First-principles data

| crystal | space group | functional | result |
|---|---|---|---|
| Ca2IrO4 | P-62m | r2SCAN meta-GGA | nearest neighbours (Ir–O) 2.00 Å; nearest neighbours (Ca–O) 2.27 Å |
| FeSb3(PO4)4 | Pm | r²SCAN+U | nearest neighbours (P–O) 1.51 Å; nearest neighbours (Fe–O) 1.86 Å; nearest neighbours (Sb–O) 1.95 Å |